Q: What does r²SCAN give for the (010) facet of GaAlO3 [Pna2_1] (top layer 2 O, then Ga, from the bulk band edges)?
A: The ionization energy is 8.3 eV.

Task: estimate the r²SCAN+rVV10 result for the (010) facet of Ba2Cu2HfSe5 [C2/m] (top layer Ba2Cu2HfSe5, then Ba2Cu2HfSe5).
Answer: work function 3.8 eV

Q: What does r²SCAN give for the (101) facet of BaCaSn [Pnma] (top layer BaSn, then Ba, from the bulk band edges)?
A: The ionization energy is 2.7 eV.

Q: What does r²SCAN give for the (110) facet of AgPtTeO6 [C2/c] (top layer PtO (out of PtTeO2), then a half layer of O, a half layer of O, TeO (out of PtTeO2) and O)?
A: The surface energy is 1.4 J/m².

Q: What does r²SCAN with HSE06 band edges give for Ni at the Ta position (Ni_Ta) in Ag2Ta4O11 [R-3c] (6b site (0, 0, 0), in equilibrium with the compound's decomposition products)?
A: The formation energy with Fermi level at valence band top (charge +1) is 2.24 eV, the formation energy with Fermi level at valence band top (charge 0) is 3.03 eV, the formation energy with Fermi level at valence band top (charge -1) is 3.96 eV, the formation energy with Fermi level at valence band top (charge -2) is 5.40 eV and the formation energy with Fermi level at valence band top (charge -3) is 6.93 eV.

Task: estimate the r²SCAN+U result for a neutral O vacancy (V_O) in La2NiO3F2 [Cccm] (O-rich environment, lattice site 8h, frac. coords 0 0.23 0.25).
Answer: formation energy 5.4 eV

Q: What does r²SCAN give for a neutral S vacancy (V_S) in CuHg2InS4 [Pmn2_1] (Wyckoff 2a, (x, y, z) = (0, 0.16, 0.65), S-rich chemical potentials)?
A: The unrelaxed formation energy is 2.96 eV and the change of net moment is 0.0 μB.

Task: estimate the r²SCAN+rVV10 with HSE06 band edges result for N at the O position (N_O) in C14H11LiO4 [P-1] (on the 2i (0.47, 0.93, 0.12) site).
Answer: transition level above valence band (0/-1) 2.17 eV and transition level below conduction band (0/-1) 2.27 eV

Q: What does r²SCAN with HSE06 band edges give for N at the S position (N_S) in CuZn2GaS4 [I-42m] (remark: further charges may be stable)?
A: The zero phonon line (electron capture at charge 0) is 1.97 eV, the relaxation energy (electron capture at charge 0) is 0.22 eV, the mean phonon energy (electron capture at charge 0) is 38 meV, the lower bound on the Huang Rhys factor (electron capture at charge 0) is 5.8, the classical barrier to nonradiative capture (electron capture at charge 0) is 3.47 eV and the emission peak if radiative (electron capture at charge 0) is 1.75 eV.

Task: estimate the r²SCAN+rVV10 result for the (11-1) surface of Ag2HgSnTe3S [Cm] (ending in Ag over Te and, on the other side, ending in Te over Sn).
Answer: mean surface energy 0.39 J/m² and mean tensile surface stress averaged over directions 0.6 N/m

Task: estimate the HSE06 result for the (010) facet of Sr2C3 [Fdd2] (top layer Sr, then C, from the bulk band edges).
Answer: ionization energy 2.4 eV

Q: What does r²SCAN+rVV10 with HSE06 band edges give for a Pt interstitial (Pt_i) in Rb2Pt3S4 [Fmmm] (at the chemical potential limit most favorable to the defect)?
A: The formation energy with Fermi level at valence band top (charge +2) is 1.00 eV, the formation energy with Fermi level at valence band top (charge +1) is 1.20 eV, the formation energy with Fermi level at valence band top (charge 0) is 1.81 eV and the formation energy with Fermi level at valence band top (charge -2) is 6.84 eV.